Simulation summary

trigonal TiMn₂O₆ (titanium manganese oxide) [P3̄1m], (101̄0) surface, 4.1 Å film
functional: r²SCAN+rVV10
remark: not the ground state
maximum local spin moment: 2.634 μB

tetragonal Hf-Pd-In compound HfPd₅In₄ (1 1 0) surface [P4/mmm], 9.4 Å film
functional: HISS
work function φ: 4.48 eV